[r2SCAN meta-GGA] Cu3Au-type Ir3Sc: vibrational contribution to the free energy at 50 K = 27 meV atom⁻¹, vibrational contribution to the free energy at 100 K = 23 meV atom⁻¹, vibrational contribution to the free energy at 200 K = 2 meV atom⁻¹, vibrational contribution to the free energy at 298 K = -30 meV atom⁻¹, vibrational contribution to the free energy at 600 K = -172 meV atom⁻¹, vibrational contribution to the free energy at 1000 K = -420 meV atom⁻¹
[r2SCAN+rVV10] BiAuSrBa [F-43m]: vibrational contribution to the free energy at 50 K = 9 meV atom⁻¹, vibrational contribution to the free energy at 100 K = -3 meV atom⁻¹, vibrational contribution to the free energy at 200 K = -43 meV atom⁻¹, vibrational contribution to the free energy at 298 K = -95 meV atom⁻¹, vibrational contribution to the free energy at 600 K = -300 meV atom⁻¹, vibrational contribution to the free energy at 1000 K = -633 meV atom⁻¹
[r2SCAN meta-GGA] Ba5Zn2B4O12F2 [C2/c]: vibrational contribution to the free energy at 50 K = 76 meV atom⁻¹, vibrational contribution to the free energy at 100 K = 74 meV atom⁻¹, vibrational contribution to the free energy at 200 K = 61 meV atom⁻¹, vibrational contribution to the free energy at 298 K = 41 meV atom⁻¹, vibrational contribution to the free energy at 600 K = -56 meV atom⁻¹, vibrational contribution to the free energy at 1000 K = -237 meV atom⁻¹
[r2SCAN meta-GGA] Gd2ZnS2O14Te2 [P-1]: vibrational contribution to the free energy at 50 K = 77 meV atom⁻¹, vibrational contribution to the free energy at 100 K = 75 meV atom⁻¹, vibrational contribution to the free energy at 200 K = 65 meV atom⁻¹, vibrational contribution to the free energy at 298 K = 47 meV atom⁻¹, vibrational contribution to the free energy at 600 K = -42 meV atom⁻¹, vibrational contribution to the free energy at 1000 K = -213 meV atom⁻¹